Calculated properties

Pb3ZrTi2O9 in Pmm2, +1.5% uniaxial strain along [100], other dimensions held by PBEsol (remark: doubtful) -> mean electron effective mass 1.07 m_e
hexagonal NaInGeS4 in P63, under an applied pressure of 4 GPa by LDA -> mean electron effective mass 0.16 m_e